Formula & Symmetry & System & Functional & Remark & Result \\
\hline
BiIn2GaSe6 & R3 & - & BLYP & - & calculated minimum direct band gap 0.926 eV \\
orthorhombic TiSnPb2O6 & Pmm2, no. 25 & - & PBEsol & - & CBM effective mass 0.60 m0 \\
hexagonal LiGaSe2 (lithium gallium selenide) & P-6m2, no. 187 & - & LAK & doubtful: it includes the strain energy of another functional's geometry & formation enthalpy -0.42 eV atom⁻¹ \\
rhombohedral InBi (indium bismuthide) & R-3m, no. 166 & - & r2SCAN & - & formation enthalpy 0.13 eV atom⁻¹ \\
Au2InGaO4 & C2/m & -3% uniaxial strain along [001] & PBEsol & - & electronic density of states near the Fermi level (within about 0.2 eV) 0.125 states/eV per atom; E(ε) − E(0) 6.121 meV per atom; uniaxial stress (tension positive) -4.746 GPa \\
triclinic Ti2SiGeN4O2 & P1, no. 1 & +1% biaxial strain parallel to (001) & PBE0 & - & calculated energy gap 4.52 eV \\
β-Y2Si2O7 & C2/m & +1.5% biaxial strain in the (100) plane & PBEsol & - & E(ε) − E(0) 3.145 meV per atom; average in-plane stress (tensile positive) 2.816 GPa \\
orthorhombic ReMo2TiS8 & Imm2, no. 44 & uniaxial [100] strain of +1% & vdW-DF-C09 & - & electronic density of states near the Fermi level (within about 0.4 eV) 0.187 states/eV per atom; E(ε) − E(0) 1.060 meV per atom; uniaxial stress (tension positive) 1.972 GPa \\